Simulation summary

At the EAM (force field) level, PtAgCuAl in Pmmm (+1% uniaxial strain along [010]) (remark: doubtful: it relaxed to a cell whose proportions differ from the given one's by over 8%) shows an elastic strain energy of 0.433 meV per atom and a uniaxial tensile stress (negative in compression) of 0.954 GPa.